Simulation summary

formula  space group  method  result
Rb₃ThCl₇  Cm  DFT-HSE06  theoretical minimum direct band gap 5.84 eV; theoretical fundamental gap including spin–orbit effects 5.76 eV; theoretical spin-orbit-corrected direct band-gap energy 5.79 eV
Ag₂PbAuBr₈  P2/m  r2SCAN+rVV10  magnetic moment per atom 0.10 Bohr magnetons per atom